crystal; symmetry; case; functional; remark; slope of the formation energy with tensile biaxial strain in the (001) plane (charge 0) [meV/%]; slope of the formation energy with tensile strain under uniaxial stress along [100] (charge 0) [meV/%]
rutile GeO2; P42/mnm; Ir on Ge's site, in its lowest form at each charge; HSE06; "the supercell may bias an open shell's anisotropy; not checked against measurements"; -25; -7